Simulation summary

PBEsol predicts that a single Ir adatom on Si(111), with one CH3 on each top Si atom (before reaction with the surface) (remark: the same calculation in r2SCAN+rVV10 missed its lab check; may include a change of the surface itself; an atom lies within the surface; rests on an intact structure that is metastable against reacting with the surface) has a binding energy relative to the free atom (positive = bound) of 4.87 eV. rev-vdW-DF2 gives a single Mo adatom on hydroxylated monoclinic HfO2(-111), with 2.3 terminal OH and 2.3 bridging OH per nm² (before reaction with the surface) (remark: the same calculation in r2SCAN+rVV10 missed its lab check) a binding energy relative to the free atom (positive = bound) of 1.81 eV. RPBE predicts that a Pd monomer on Cu(111) (before reaction with the surface) (remark: the same calculation in r2SCAN+rVV10 missed its lab check) has a binding energy relative to the free atom (positive = bound) of 2.52 eV. PBEsol gives an isolated W atom adsorbed on a bare, distorted cubic TaN(100) slab (before reaction with the surface) (remark: the same calculation in r2SCAN+rVV10 missed its lab check; rests on an intact structure that is metastable against reacting with the surface; a soft, vacancy-free slab, unlike the real crystal) a binding energy relative to the free atom (positive = bound) of 5.08 eV. RPBE gives a single W adatom on bare NiSi(010), in the setting Pnma, whose b is the shortest axis (including any reaction with the surface) (remark: the same calculation in r2SCAN+rVV10 missed its lab check; it reacts with the surface, and a lower structure may well be missing; the thin slab distorts; the surface is metastable, as it has a lower form) a binding energy relative to the free atom (positive = bound) of 6.33 eV. r2SCAN+rVV10 gives a single Pt atom adsorbed on TiN(111) with a monolayer of NH in the positions the next N layer would occupy (before reaction with the surface) (remark: this method missed its lab check; rests on an intact structure that is metastable against reacting with the surface; an idealized termination) a binding energy relative to the free atom (positive = bound) of 2.21 eV. r2SCAN+rVV10 predicts that a single Au adatom on bare AlN(10-10) (unreacted with the surface) (remark: this method missed its lab check) has a binding energy relative to the free atom (positive = bound) of 2.43 eV. r2SCAN+rVV10 gives a single Co adatom on clean MgO(100) (before reaction with the surface) (remark: this method missed its lab check) a binding energy relative to the free atom (positive = bound) of 1.60 eV.